DFT results

RbOs2O6 [Fd-3m], +1.5% uniaxial strain along [001]; DFT (PBE); computed energy band gap 0.0 eV; vs experiment: unstrained RbOs2O6 (Fd-3m): band gap 0 eV (a metal, no gap)